Computed values

t-HfO2:Ca (P42/nmc) with 3.12% Ca on the cation sublattice and 1.56% charge-compensating V_O on the O sublattice, ε_xx = ε_yy = -2% referred to the polar phase's (001) plane, this phase's own lowest-energy orientation, one SQS realization, Hf31CaO63 by PBEsol (remark: not checked against measurements) => ε_∞ (mean) 5.14
N,N'-dimethyl-2,4-pentanediimine (enamine) adsorbed on α-cristobalite SiO2(101) with 4.9 single silanols per nm², coverage 0.61 per nm², reacted: C7H15N2 (with H from the surface, unbound) by rev-vdW-DF2//r2SCAN+rVV10 (remark: the same calculation in r2SCAN+rVV10 missed its lab check; other products may be lower) => adsorption energy of the reacted state relative to the gas-phase molecule (negative if exothermic) -1.23 eV
silicon, pair made of a substitutional Bi dopant and a substitutional C dopant (Bi_Si–C_Si), charge +1, C3v symmetry, local vibrational mode: the only one, 2-fold degenerate by r²SCAN => change in harmonic wavenumber when the defect's carbon-12 atom is replaced by carbon-13 -19.8 cm-1
amorphous 1:1:2 indium-gallium-zinc oxide, Zn atom (bonded to 4 O; 3.53 Å from the defect) at an O vacancy holding one H (charge +1; as H on metal; the missing O was bonded to 1 In, 1 Ga and 2 Zn; nearest metals Zn at 2.0 Å, Zn at 2.0 Å, In at 2.2 Å, Ga at 2.5 Å and Zn at 3.4 Å) by HSE06 on r2SCAN geometries (remark: such values missed their lab check; a learned potential made the glass) => ⁶⁷Zn NMR quadrupolar coupling parameter C_Q 18.5 MHz
a Si dangling bond (backed by three C) near the interface of nitrided SiO2 on the polar faces of 4H-SiC, 0.7 Å into the 4H-SiC from interface 1, the Si face, (0001), of 4H-SiC against nitrided SiO2, total charge 0, reaction: Si-H → bare Si + H in a nearby bond by HISS + transition-state theory with a kT/h prefactor (remark: one path at one site in one model; the bonds that change differ from those named; the same calculation in HSE06 missed its lab check) => log10(k_forward [s⁻¹]), ZPE included, at 125 °C -45.1, log10(k_forward [s⁻¹]), ZPE included, at 400 °C -21.2, log10 of the ZPE-corrected reverse rate constant in s⁻¹ at 125 °C 8.4, log10 of the ZPE-corrected reverse rate constant in s⁻¹ at 400 °C 10.5
amorphous 1:1:4 indium-gallium-zinc oxide, O atom (bonded to 1 In and 3 Zn at 1.99 to 2.15 Å), pristine structure from quench run 1 by r²SCAN (remark: such values missed their lab check; a learned potential made the glass; the sign means little, as η is near 1) => ¹⁷O quadrupole coupling constant (C_Q) -1.81 MHz, asymmetry parameter of the nuclear quadrupole interaction 0.96
substitutional N on the O site in amorphous In-Zn-O (In:Zn = 1:1), where the removed O had bonds to Zn (1.96 and 2.22 Å) and In (2.09 and 2.14 Å) by r²SCAN (remark: a learned potential made the glass; not checked against measurements, and a related check on crystals missed; a single hole may be bound too weakly; one site in one model; includes a lasting rearrangement of the glass; in a larger cell the conduction band may take its electrons) => U_eff 0.32 eV
Mo(NH2)Br* + H* → Mo(NH2)* + HBr* on the Mo/N-terminated β-Mo2N(001) surface by rev-vdW-DF2 (remark: the saddle is only one stage's, and another may be higher; DFT didn't follow the whole path) => d(Mo–Br) at the transition state for the bond being cleaved 2.55 angstrom, Br-H separation at the saddle point for the nascent bond 1.66 angstrom, rigid-slab imaginary frequency at the first-order saddle point, given as a positive number 500 cm-1, Bader charge on the adsorbate in the transition state (net) -0.32 e, zero-point vibrational energy correction to the forward reaction barrier -0.04 eV
Σ = 33 (118) STGB (misorientation axis [1-10]) in bcc tungsten by r²SCAN (remark: not checked against measurements) => W_sep (to plain, relaxed crystal faces) 5.85 J m⁻², work of separation of the perfect crystal along the grain boundary planes 8.42 J m⁻²
the gas-phase reaction Zr(tBu)Cl3 → ZrHCl3 + Me2C=CH2 by PBE0-D3(BJ) (remark: not checked against measurements; the saddle lies below the separated products) => enthalpy of activation at 298 K (one step) 119.6 kJ/mol, molar entropy of activation for one step at 298 K and 1 bar -6 J/(mol K)
pseudomorphic Fe/Pt(100) by PBEsol (remark: the same calculation in r2SCAN+rVV10 missed its lab check on wetting) => ΔE per atom for adding monolayer 1 from unstrained bulk metal (< 0 for wetting) 0.10 eV, energy per atom to add ML 2, referenced to strain-free bulk metal 0.11 eV, energy per atom to add ML 3, referenced to strain-free bulk metal -0.03 eV, surface energy change Δγ at 1 ML, with the film metal referenced to its bulk 0.21 J m⁻², E_b(1 ML) = (E_slab + N E_atom − E_ML/slab)/N 5.56 eV, overlayer-to-subsurface energy difference per atom, E_sub − E_surf, for the first ML capped by one substrate layer -0.85 eV
reaction Ti(N(CH3)2)2Cl2* + H* → Ti(N(CH3)2)Cl2* + HN(CH3)2* on Si-terminated C54-TiSi2(111) by harmonic transition-state theory on r2SCAN+rVV10//rev-vdW-DF2 (remark: the same calculation in rev-vdW-DF2 missed its lab check on barriers) => 200 °C forward rate constant per site at unit coverages, log10(k/s⁻¹) -0.1, 300 °C forward rate constant per site at unit coverages, log10(k/s⁻¹) 2.4, 400 °C forward rate constant per site at unit coverages, log10(k/s⁻¹) 4.1, base-10 logarithm of the per-site reverse rate constant in s⁻¹ at 300 °C and unit coverages 3.3
clean ruthenium (0001) versus OH-terminated amorphous SiO2 (4.1 OH/nm²), initial uptake of (ethylcyclopentadienyl)(pyrrolyl)ruthenium after the inhibitor acetylacetone (enol) (100 Pa; a layer with a one-molecule gap in each cell wherever it stays), under 10 Pa of precursor by transition-state theory on r2SCAN+rVV10 (no better than guessing on published processes) (remark: this method missed its lab check on sticking probabilities; first steps on ideal surfaces, not a film's selectivity; one patch of a glass that a learned potential made; the limits are for a further step that takes 1 s or no time; the slab has a lower form; this approach missed its lab check on selectivity; uptake on Ru(0001) is rough; uptake on SiO2 is rough) => lower bound on log10(r_uptake on Ru(0001) / r_uptake on SiO2) at 150 °C -1.5, lower bound on log10(r_uptake on Ru(0001) / r_uptake on SiO2) at 250 °C 1.3, lower bound on log10(r_uptake on Ru(0001) / r_uptake on SiO2) at 350 °C -1.6, upper estimate of log10 of the uptake rate on Ru(0001) relative to SiO2 at 150 °C 7.1, upper estimate of log10 of the uptake rate on Ru(0001) relative to SiO2 at 250 °C 5.8, upper estimate of log10 of the uptake rate on Ru(0001) relative to SiO2 at 350 °C 4.9
the gas-phase dissociative electron attachment e⁻ + CoCl2(OH) → CoCl2 + OH⁻ by ωB97M-V//ωB97X-D3(BJ) (remark: not checked against measurements) => thermochemical threshold at 0 K 0.02 eV
amorphous In-Zn oxide (In:Zn = 1:3), O atom (bonded to 2 In and 2 Zn at 2.07 to 2.29 Å), defect-free, quenched sample 3 by r²SCAN (remark: such values missed their lab check; a learned potential made the glass) => ¹⁷O quadrupole coupling constant (C_Q) -2.34 MHz, asymmetry parameter of the nuclear quadrupole interaction 0.40
splitting of Ti(CH3)F3* into TiF3* and CH3* on Al-terminated γ-TiAl(110) by RPBE//rev-vdW-DF2 (remark: this method puts whole depositions too far uphill; may include the slab's own magnetism) => surface reaction energy ΔE, each adsorbate in its own cell 0.46 eV
bare Ru(0001), reaction RuO4 → RuO3* + O* at a full inhibitor layer of iodoethane (bound by EtI → C2H4* + I* + ½ H2; 2.5 per nm²), less one molecule per cell,, 1.57 nm² cell by rev-vdW-DF2//r2SCAN+rVV10 (remark: not checked against measurements) => TS energy relative to separated reactants -4.81 eV, TS energy on the inhibited surface relative to that on the uninhibited surface, each at its best site -0.27 eV
aqueous oxidation of the Si-B bond of SiH2(OH)-BH3⁻ (a cluster model of boron-doped silicon) by H2O2, single-step oxidation in 1 M etchant, 3 extra water molecules treated explicitly by B3LYP-D4/C-PCM (remark: this method missed its lab check; B3LYP-D4 and ωB97M-V disagree, so the saddle may be misplaced) => Gibbs free energy rise ΔG (25 °C, between the two barrier-defining points of ωB97M-V) 111.4 kJ/mol
bare Mo(110), reaction HfCl4 → HfCl3* + Cl* at a full inhibitor layer of butylphosphonic acid (bound by BuPO3H2 → PC4H10O3* + ½ H2; 5.9 per nm²), less one molecule per cell,, 1.54 nm² cell, gas at 10 Pa by transition-state theory on r2SCAN+rVV10 (remark: not checked against measurements; a lower path may exist; an unconfirmed saddle; the product can fall back, so it assumes a further step that takes 1 s; the reference layer relaxed to a lower form; the top may be a constrained point on the way into the layer; with estimated vibrations) => log10(r_net / s⁻¹) per site at 150 °C, competing reactions neglected -27.1, log10(r_net / s⁻¹) per site at 250 °C, competing reactions neglected -24.5, log10(r_net / s⁻¹) per site at 350 °C, competing reactions neglected -22.7
the aqueous cleavage of the Ge-Si bond of Ge(OSiH3)3-SiH3 (a cluster model of SiGe under its native oxide) by F⁻, 3 further explicit waters, etchant at 1 mol/L, associative path by r2SCAN-D4/SMD//B3LYP-D4 (remark: this method missed its lab check; the change with temperature is unreliable; B3LYP-D4 and ωB97M-V disagree, so the saddle may be misplaced; ωB97M-V's barriers for Ge and SiGe are far above those from measured etch rates) => log10(k_Eyring/s⁻¹) per bond at 80 °C with 1 mol/L etchant -10.6
the aqueous cleavage of the Si-N bond of Si(OH)2F-NHSiH3 (a cluster model of silicon nitride) by acid hydrolysis with H3O⁺, 3 further explicit waters, etchant at 1 mol/L, associative path by ωB97M-V/SMD//B3LYP-D4 (remark: this method missed its lab check) => product-complex free energy at 25 °C, referenced to the free reactants -28.8 kJ/mol
180° domain wall on (100) in polar orthorhombic (Pca21) HfO2, with the tetragonal pattern kept and the polar layers shifted by half a cell by HSE06 on r2SCAN+rVV10 geometries (remark: not checked against measurements) => computed electronic band gap (of a single domain, on the supercell's k-mesh) 6.11 eV, computed electronic band gap (with the walls, on the supercell's k-mesh) 6.09 eV, upward shift of the valence band top from its single-domain position 0.01 eV, conduction band edge relative to a single domain's 0.00 eV
SiH3-covered Si/Ti-terminated Ti5Si3(0001), 1.44 nm² of surface per periodic cell by rev-vdW-DF2 (remark: the program warned about an electronic state) => electron work function at a surface coverage of 6.3 nm⁻² 4.49 eV, average QTAIM (Bader) charge per adsorbate at 6.3 nm⁻² -0.49 e
Si–N bond cleavage in Si(NH2)3-N(CH3)2 (a cluster model of SiCN) by HF2⁻ in aqueous solution, 3 additional explicit H₂O, etchant at 1 mol L⁻¹, associative reaction path by ωB97M-V/SMD//B3LYP-D4 (remark: this method missed its lab check; ωB97M-V's Si-N barriers are far below those from measured etch rates) => gas-phase electronic term ΔE‡_gas of the Gibbs energy of activation at 25 °C 78.6 kJ/mol, continuum solvation correction ΔΔG_solv to the free-energy barrier at 25 °C -138.6 kJ/mol, ΔZPE term of the free-energy barrier ΔG‡ at 25 °C 25.5 kJ/mol, ΔH‡_thermal (25 °C, excl. ZPE) -2.6 kJ/mol, entropy correction (-TΔS) to the Gibbs activation energy at 25 °C 58.0 kJ/mol
nickel monoboride (Cmcm) by RPBE//rev-vdW-DF2 (remark: not checked against measurements) => G_f at 200 °C (harmonic phonon calculation) -0.246 eV/atom, G_f at 300 °C (harmonic phonon calculation) -0.249 eV/atom, G_f at 400 °C (harmonic phonon calculation) -0.251 eV/atom
amorphous In-Ga oxide (In:Ga = 1:1), O atom (of a hydroxyl; neighbours Ga at 1.96 Å (which has 5 O), In at 2.09 Å (6 O); H at 1.008 Å; 1.01 Å from the defect) at interstitial H (charge +1; as a hydroxyl; nearest metals Ga at 2.5 Å, Ga at 2.7 Å, In at 2.7 Å, In at 2.7 Å and Ga at 2.8 Å) by LAK with a full core hole on r2SCAN geometries (remark: such values missed their lab check; a learned potential made the glass) => ΔE_onset (O K-edge XAS, relative to the same atom without the defect) 1.96 eV, E_centroid(with defect) − E_centroid(without defect) for the same atom's O K-edge absorption 1.38 eV
β-Si3N4 (0001) slab with 6.0 surface NH2 and 6.0 surface NH per square nanometer, etch step (*N)2Si(OH)2 + H2O(g) → (*N)Si(OH)3 + *NH (H2O breaking the Si-N back bond; once the site has reacted with 1 H2O; the site also has a dative bond to *NH2), simulation cell with a 1.50 nm² cross-section parallel to the surface by ωB97M-V//r2SCAN+rVV10 with a CCSD(T) cluster correction (remark: not checked against measurements) => initial-state adsorption energy E_ads (negative values indicate binding) -0.55 eV
a 5-layer stack of BN in Ab Ca Ab Bc Cb stacking, sites lettered from the bottom, anions in capitals by LDA (remark: not checked against measurements) => VBM relative to the vacuum level above -5.887 eV, conduction band minimum relative to the top vacuum level -1.965 eV
unpassivated Si(111)-2×2 surface with silicon adatoms, neutral Sb atom on Si's site, cell cross-section 1.54 nm² parallel to the surface by r2SCAN+rVV10 (remark: this method missed its lab check) => segregation energy from the sixth atomic layer to an adatom's place (negative if favourable) -1.55 eV, segregation energy from the sixth atomic layer to the top atomic layer (a site that bears an adatom) (negative if favourable) -1.01 eV, segregation energy from the sixth atomic layer to the top atomic layer (a threefold site) (negative if favourable) -1.60 eV, total-energy difference E_2nd layer − E_6th layer -0.66 eV, energy change on moving the atom from the sixth layer to the third layer -0.35 eV
hafnium silicate (I41/amd), vacancy on the O sublattice (V_O), spin magnetic moments of 0 and 1 μB in charge states -2 and -3, respectively by HSE06 (remark: the spin is unsure; such barriers missed their lab check, and real ones can be far lower) => classical electron-capture energy barrier from the crossing of the configuration-coordinate curves, initial charge -2 0.03 eV, electron capture barrier from Marcus theory (initial charge state -2) 0.03 eV
gas-phase reaction CH3N(CH3)CHO → HN(CH3)2 + CO by r2SCAN-D4//PBE0-D3(BJ) (remark: not checked against measurements) => molar enthalpy of reaction at 298 K 106.8 kJ/mol
gaseous CH3CH2I, 10 Pa in 100 Pa of N2 by unimolecular rate theory on CCSD(T)//PBE0-D3(BJ) (remark: the same calculation in ωB97M-V missed its lab check on main-group rates) => lg(k_upper / s⁻¹) at 100 °C, one-step unimolecular decomposition, sum over channels -16.5, lg(k_upper / s⁻¹) at 200 °C, one-step unimolecular decomposition, sum over channels -10.0, lg(k_upper / s⁻¹) at 300 °C, one-step unimolecular decomposition, sum over channels -5.8, lg(k_upper / s⁻¹) at 400 °C, one-step unimolecular decomposition, sum over channels -3.0, temperature at which the upper bound on the total single-step unimolecular decomposition rate constant reaches 0.01 s⁻¹ 445 °C